Compound & Space group & System & measured & Method & Remark & Result \\
\hline
AuCu$_5$Ga$_2$ & I4/mmm, tetragonal & - & - & DFT-r2SCAN & - & E$_f$ -0.07 eV atom⁻¹ \\
Mg3BN3 & P63/m & at 12 GPa & - & DFT-r2SCAN & without LO-TO splitting & top zone-centre optical mode 1065 cm⁻¹ \\
ilmenite-type ZnTiO$_3$ & - & -1.2% isotropic strain within the (0001) plane & - & r²SCAN+D3(BJ)-ATM & - & E(ε) − E(0) 4.035 meV atom⁻¹; mean in-plane stress (negative in compression) -5.304 GPa \\
Al2Ga2GeO8 & C2/m & - & - & DFT-r2SCAN & - & average volume per atom 10.5 Å^3/atom \\
Sr$_2$AuAl & R3m, rhombohedral & - & - & DFT-PBEsol & without LO-TO splitting & top zone-centre optical mode 265 cm⁻¹ \\
LiCu$_2$BiS$_4$ & I$\bar{4}$2m, tetragonal & - & - & DFT (LDA) & doubtful: it includes the strain energy of another functional's geometry & mixing energy relative to Cu$_3$BiS$_4$ and Li$_3$BiS$_4$ in the I$\bar{4}$2m structure 7.340 meV atom⁻¹ \\
Lu$_2$PbBr$_2$ & R$\bar{3}$m, rhombohedral & - & - & r²SCAN+rVV10 & - & average volume per atom 29.7 Å^3/atom \\
CsScBiH & P3m1 & - & - & SCAN0 & - & calculated E$_g$ 3.24 eV \\
ilmenite-type MnNiO$_3$ & - & (0001) biaxial strain, ε$_∥$ = -3%, ε$_⊥$ = 0 & unstrained MnNiO3 (R-3): saturation moment per atom = 0.152 μB (0 K) & DFT-HSE06 & - & magnetic moment 0.20 μB/atom \\
Li2Cd2PBi & R3m & - & - & DFT-HSE06 & - & calculated E$_g$ 0.00 eV \\
Pd$_2$GaAl$_2$ & P$\bar{3}$m1, trigonal & - & - & DFT (LDA) & - & E$_f$ -0.73 eV atom⁻¹ \\
Y$_2$AuCu$_3$ & P4mm, tetragonal & - & - & mBEEF & - & density of states within about 0.2 eV of the Fermi energy 0.368 states/eV per atom \\